Computed values

SevenNet-l3i5 (machine-learned potential) gives a neutral N vacancy (site 3 of 4) in YSc2N3 [P2/m] (24-atom cell, from the pure elements) a formation energy of 3.3 eV.
optB86b-vdW gives a thin (010)-oriented layer of CoFe (~8 Å thick ({110} of the parent cubic lattice), outermost Fe replaced by Al) a density of states within about 0.2 eV of the Fermi level of 0.960 states/eV per atom, a spin polarisation near the Fermi level of -52.36 % and a largest spin moment on one atom of 2.265 μB.
DFT-r2SCAN predicts that a neutral vacant Zr site (Vac$_\text{Zr}$) in ZrPt$_{3}$Si$_{4}$ [Pm] (vs. pure elements, 32 atoms/cell) has a formation energy of 1.9 eV.
DFT-PBE predicts that ZrTiMoN$_{3}$ [Pm] has a volume of 11 Å³ per atom.
DFT-PBE gives t-ZrO$_{2}$ a density of 5.908 g/cm³, a mean distance to the nearest neighbour of 2.077 Å and a mean distance from Zr to its 4 nearest neighbours of 2.077 Å. Experimentally, it has a density of 6.1 g/cm³ (tetragonal).
DFT-r2SCAN predicts that Bi substituting for Zn in MgZnO2 [R-3m] (1 in 8) has a lattice constant a of 3.048 Å, a lattice constant c of 30.23 Å, a mean distance from the doped site to its 6 nearest neighbours of 2.334 Å and a change in volume per atom of 6.631 %.
DFT-PBEsol predicts that Au$_{2}$Ag [P$\bar{3}$m1] has a volume of 17 Å³ per atom.
DFT-PBE predicts that HgSe [P3$_{2}$21] has a lattice constant a of 4.585 Å and a lattice constant c of 9.979 Å.
MACE-MPA-0 (machine-learned potential) predicts that a substitutional K impurity in body-centered cubic Rb (1 of 32 replaced) has a substitution energy of 0.0 eV.
DFT-PBEsol predicts that the (11$\bar{2}$0) GaAl$_{2}$AsSb$_{2}$ surface [P3m1] (film thickness 8.6 Å) has an electron affinity of 4.1 eV.
r2SCAN+rVV10 gives the (1 1 0) HfSiO$_{4}$ surface [I4$_{1}$/amd] (film thickness 11.6 Å) (remark: doubtful: it includes the strain energy of another functional's geometry) a surface energy of 1.7 J/m².
r2SCAN+D3(BJ) gives GeSe2 [I-42d] (remark: doubtful: it includes the strain energy of another functional's geometry) a formation energy of -0.3 eV per atom. Experimentally, GeSe2 (phase not stated) has a formation enthalpy of -90 kJ/mol (298 K).
DFT-PBE gives In$_{2}$SbBi [P4mm] a lattice constant a of 4.913 Å and a lattice constant c of 4.991 Å.
DFT (LDA) gives NaO3Br [P213] (remark: doubtful: it includes the strain energy of another functional's geometry) a formation energy of -1.0 eV per atom. In the lab, NaO3Br (P213) shows a formation enthalpy of -334.09 kJ/mol (298 K).
HSE06@PBE gives the (001) surface of LiAlO2 [P41212] (7.8 Å film) a calculated smallest direct gap of 5.471 eV.
DFT-PBEsol gives Ta$_{2}$W$_{2}$CN$_{3}$ [Imm2] a calculated band gap of 0.0 eV.